Calculated properties

Crystal  Space group  Theory  Result
tetragonal PuLi2F8  I4/mmm, No. 139  r2SCAN+U  average Bader volume of Li 3.4 Å3; average Bader volume of Pu 12.9 Å3; average Bader volume of F 14.0 Å3
tetragonal Cu3DyPb2Sr2O8  P4/mmm, No. 123  r2SCAN+U  nearest-neighbour bond length d(Cu–O) 1.86 Å; nearest-neighbour bond length d(Pb–O) 2.15 Å; nearest-neighbour bond length d(Dy–O) 2.39 Å; nearest-neighbour bond length d(Sr–O) 2.57 Å
monoclinic ZnPd2Y8  C2/m, No. 12  r²SCAN  total magnetic moment per atom 0.04 Bohr magnetons per atom
GeTe3  Pmm2  r2SCAN+rVV10  mean Bader charge on germanium atoms 0.38 e; mean Bader charge on tellurium atoms -0.13 e
monoclinic C8H16N2NiS2  C2/c, No. 15  r2SCAN+rVV10  heat of formation -0.12 eV/atom
KCu(HSeO3)2Br  P2/c  r2SCAN+U  principal component of the electric field gradient at the potassium site 1.28 ×10²¹ V/m²; electric field gradient asymmetry η at the potassium nucleus 0.79; magnitude of the K quadrupole coupling constant 1.86 MHz; highest ν_NQR(K) 1.02 MHz; principal component of the electric field gradient at the copper site -16.8 ×10²¹ V/m²; electric field gradient asymmetry η at the copper nucleus 0.44
monoclinic UAgTl2Br8  P2/m, No. 10  r2SCAN+U  uranium 5f occupation number per atom 2.7; occupied U 5f band centre relative to the VBM -1.73 eV; bromine 4p occupation number per atom 5.3; occupied Br 4p band centre relative to the VBM -2.08 eV
tetragonal Tl2YBa  P4/mmm, No. 123  r²SCAN  imaginary part of the dielectric constant due to interband transitions at 0.5 eV 26; imaginary part of the dielectric constant due to interband transitions at 0.75 eV 20; imaginary part of the dielectric constant due to interband transitions at 1 eV 20; imaginary part of the dielectric constant due to interband transitions at 1.25 eV 24; imaginary part of the dielectric constant due to interband transitions at 1.5 eV 22; imaginary part of the dielectric constant due to interband transitions at 2 eV 20
tetragonal Cu3AgO4  P4_2/m, No. 84  HSE  size of the largest magnetic moment inside any copper atomic sphere 0.69 μB
PdRh2Se4  C2/m  r²SCAN  hyperbolic bandwidth 0.00 eV; mean interband ε″ (800–2500 nm) 28
tetragonal Sn2Mg4Ba  P4_2/mnm, No. 136  r²SCAN  Drude plasma frequency 2.78 eV; RMS Fermi velocity 4.41 ×10⁵ m/s; ρ·λ 30.9 ×10⁻¹⁶ Ω m²; ħω_p,min 2.51 eV; largest principal plasma frequency 2.91 eV; resistivity–mean free path product along the best axis 30.7 ×10⁻¹⁶ Ω m²
Nb2Br8Cl  P-1  r2SCAN+rVV10  principal component of the electric field gradient at the niobium site -5.66 ×10²¹ V/m²; electric field gradient asymmetry η at the niobium nucleus 0.41; magnitude of the Nb quadrupole coupling constant 43.8 MHz; highest ν_NQR(Nb) 7.19 MHz; principal component of the electric field gradient at the chlorine site 14.5 ×10²¹ V/m²; electric field gradient asymmetry η at the chlorine nucleus 0.60